Calculated properties

According to DFT (r2SCAN), ordered Ba0.75Sr0.25Ag (Pmm2, No. 25) has a shear modulus of 11.6 GPa, a Young's modulus of 29.9 GPa, a Poisson's coefficient ν of 0.29, a crystallographic density D_x of 5.47 g/cm3, a hydrostatic bulk modulus of 23.6 GPa and a universal anisotropy index (5G_V/G_R + K_V/K_R − 6) of 0.34.
At the r²SCAN+rVV10 level, AgBa4GaS6 (P21/c, No. 14) shows a volume of 27.0 Å³/atom.
At the DFT (r2SCAN) level, CS3Te4Y8 (R-3m, No. 166) shows a product of resistivity and electron mean free path along the least favourable axis of 75.5 ×10⁻¹⁶ Ω m².
According to DFT (r2SCAN), Sc3CuAl3Si2 (P-62m) has a Sc 3d projected DOS at the Fermi level (states/eV per Sc atom) of 0.72, a Cu 3d projected DOS at the Fermi level (states/eV per Cu atom) of 0.16, an Al 3p projected DOS at the Fermi level (states/eV per Al atom) of 0.22 and a Si 3p projected DOS at the Fermi level (states/eV per Si atom) of 0.24.
At the GW (G0W0@HSE06) level, CdHg2SSe2 (Cmc21, No. 36) shows a theoretical minimum direct energy gap of 0.83 eV, a quasi-particle pole strength at the valence band top of 0.74 and a quasiparticle residue at the bottom of the conduction band of 0.77.
At the DFT (r2SCAN) level, AuBa2LaO6 (Fm-3m, No. 225) shows a theoretical E_gap of 2.33 eV.
At the DFT (r2SCAN) level, CuLaNi (Pmma, No. 51) shows an electric field gradient V_zz at La of -3.46 ×10²¹ V/m², an electric field gradient asymmetry η at the lanthanum nucleus of 0.01, an abs(C_Q) for La of 17.2 MHz, a highest-frequency La NQR line of 3.69 MHz, an electric field gradient V_zz at Ni of 3.21 ×10²¹ V/m² and an electric field gradient asymmetry η at the nickel nucleus of 0.00.
At the r²SCAN+U+rVV10 level, Br6CsDyV (P312, No. 149) shows a shortest V–Br distance of 2.66 Å, a shortest Dy–Br distance of 2.79 Å and a shortest Cs–Br distance of 3.56 Å.